Computed values

We ran r2SCAN molecular dynamics on the recoil ejection of NH from the surface of (10-10) surface of AlN with one OH bonded to each surface Al and one H bonded to each surface N (NH with 3 N-Al bonds to the surface given 10.84 eV of translational energy straight out along the normal, its N starting 2.25 Å under the highest atom, single run in a 0.93 nm² cell at 0 K) and found that its sphere-integrated magnetic moment on the NH fragment after 4.67 fs is 0.00 μB, its sphere-integrated magnetic moment on the NH fragment after 10.19 fs is 0.00 μB, its sphere-integrated magnetic moment on the NH fragment after 17.66 fs is 0.38 μB, its sphere-integrated magnetic moment on the NH fragment after 28.11 fs is 0.99 μB, its sphere-integrated magnetic moment on the NH fragment after 42.34 fs is 1.07 μB and its sphere-integrated magnetic moment on the NH fragment after 61.73 fs is 1.16 μB.